Simulation summary

## Na<sub>2</sub>GeO<sub>3</sub> (#36)
HSE06 hybrid DFT results
computed E<sub>gap</sub>: 4.91 eV